First-principles data

crystal; space group; theory; orientationally averaged electronic relative permittivity ε_r,∞; n_avg (long-wavelength limit, mean over directions)
NaICl2; P6_3/mmc; DFT-PBEsol; 3.296; 1.816